Calculated properties

formula	symmetry	system	method	remark	result
ordered W0.5Mo0.5S2	-	2D form, uniaxially strained in-plane by +1.5%, normal to a shortest lattice vector, remaining dimensions unchanged	DFT-PBE	-	valence band maximum below the vacuum level 5.79 eV
O4SiTi	#30	-	DFT-PBE	-	wavenumber of the lowest-lying optical phonon at the Brillouin zone centre (negative if imaginary) 163.2 cm^-1; mean clamped-ion dielectric constant 5.681
N7Nb6Ta	#187	biaxially strained by +1.2% in the (0001) plane	DFT-PBE	-	a-axis length 2.994 Å; cell length c 20.11 Å; mass density 8.893 g cm⁻³; mean nearest-neighbour distance 2.246 Å; shortest bond length from Nb to its first coordination sphere 2.246 Å; longest Nb bond length in the first coordination shell 2.255 Å
IInSbSc	#187	-	rev-vdW-DF2	-	formation energy from the elements -0.52 eV/atom
alumotantite (AlO4Ta)	-	biaxially strained by -0.5% in the (001) plane	DFT-PBEsol	doubtful	hole effective mass (harmonic mean over directions) 1.454 mₑ
GeTe	-	sheet	DFT-PBE	-	mean nearest-neighbour distance 2.737 Å; thickness d from the bottommost to the topmost atom 3.043 Å; a-axis length 4.238 Å; unit-cell parameter b 4.372 Å; average of the 3 shortest interatomic distances from the Te site 2.829 Å
CoNi3	#123	-	EAM (force field)	-	elastic stiffness c11 115.2 GPa; elastic stiffness c12 165.6 GPa; elastic stiffness c13 129.8 GPa; elastic stiffness c33 229.1 GPa; elastic stiffness c44 98.85 GPa
Cs2Cd2Br3F3	R-3m	-	DFT-PBEsol	without LO-TO splitting	highest-frequency Γ mode without LO–TO splitting 318 cm^-1